PdNaF₆ (R3̄) by r2SCAN → formation energy per atom -1.71 eV atom⁻¹